Compound	Symmetry	Case	Method	Remark	Surface energy [J/m²]
Cd₃BeS₄ (100) surface	No. 121	t_film = 14.0 Å	DFT-HSE06	-	1.07
ZnIr₃ (100) surface	No. 139	t_film = 5.7 Å	vdW-DF	doubtful: it includes the strain energy of another functional's geometry	2.45
Ga₅NiIr₆ (001) surface	No. 71	t_film = 12.7 Å	DFT-r2SCAN	doubtful	1.48
In₅Sr (10-10) surface	No. 191	t_film = 17.9 Å	HSEsol	doubtful: it includes the strain energy of another functional's geometry	0.78